DFT results

Compound  Symmetry  System  Method  Remark  Result
ferroelectric orthorhombic hafnium oxide  -  Hf-site Al neighboring O-site N, charge -1, spin 1/2, on the O site with 3 Hf at a mean 2.10 Å, about C1 symmetry, nucleus: N with 1 Al at 1.97 Å and 2 Hf at 2.22 to 2.23 Å, part of the defect and with the most spin  hybrid DFT (HSE06)  the electron may be partly the host's own  isotropic ¹⁴N hyperfine coupling a 22.6 MHz; axial ¹⁴N hyperfine coupling b (A∥ = a + 2b) 37.9 MHz; quadrupole coupling eQVzz/h of ¹⁴N 5.73 MHz; field-gradient asymmetry η 0.19; net spin on the atom (in its Voronoi cell) 0.867 electrons; net s spin on the atom (in its PAW sphere) 0.019 electrons
BN  F-43m  interstitial H next to interstitial H, charge +1, spin 1/2, about C3v symmetry, nucleus: N with 4 B at 1.51 to 1.57 Å, 3.07 Å from the atom with the most spin, mean of 3 alike  r2SCAN on HSE06 geometries  this charge is never the stable one; in a test radical the isotropic part was over 25% off the all-electron value  isotropic ¹⁴N hyperfine coupling a 7.22 MHz; axial ¹⁴N hyperfine coupling b (A∥ = a + 2b) 0.88 MHz
aluminum nitride  -  Al-site Hf neighboring Al-site Ti, charge 0, spin 1, about C1 symmetry, nucleus: N with 3 Al at 1.88 to 1.90 Å and 1 Hf at 2.09 Å, 4.8 Å from the atom with the most spin  r2SCAN on HSE06 geometries  in a test radical the isotropic part was over 25% off the all-electron value  isotropic ¹⁴N hyperfine coupling a 3.65 MHz; axial ¹⁴N hyperfine coupling b (A∥ = a + 2b) 0.61 MHz
wurtzite GaN  P63mc  Pd on Ga's site, charge -1, spin 1, about Cs symmetry, nucleus: N with 3 Ga at 1.87 to 1.91 Å and 1 Pd at 2.15 Å, 2.15 Å from the atom with the most spin, mean of 2 alike  PBEsol on HSE06 geometries  -  isotropic ¹⁴N hyperfine coupling a 3.42 MHz; axial ¹⁴N hyperfine coupling b (A∥ = a + 2b) 2.32 MHz; quadrupole coupling eQVzz/h of ¹⁴N -0.84 MHz; net spin on the atom (in its Voronoi cell) 0.129 electrons
sapphire (alumina)  -  Al-site Mg neighboring O-site N, charge +1, spin 1/2, about C1 symmetry, nucleus: N with 1 O at 1.42 Å, 2 Al at 1.93 to 2.06 Å and 1 Mg at 2.15 Å, part of the defect and with the most spin  PBEsol on HSE06 geometries  -  isotropic ¹⁴N hyperfine coupling a 21.0 MHz; axial ¹⁴N hyperfine coupling b (A∥ = a + 2b) 34.3 MHz; quadrupole coupling eQVzz/h of ¹⁴N -6.93 MHz; net spin on the atom (in its Voronoi cell) 0.646 electrons
beta-silicon nitride  -  Si-site Hg, charge -1, spin 1/2, about Cs symmetry, nucleus: N with 3 Si at 1.73 to 1.74 Å, 2.58 Å from the atom with the most spin  hybrid DFT (HSE06)  -  isotropic ¹⁴N hyperfine coupling a 9.48 MHz; axial ¹⁴N hyperfine coupling b (A∥ = a + 2b) 4.36 MHz; quadrupole coupling eQVzz/h of ¹⁴N -1.89 MHz; field-gradient asymmetry η 0.16; net spin on the atom (in its Voronoi cell) 0.077 electrons; net s spin on the atom (in its PAW sphere) 0.004 electrons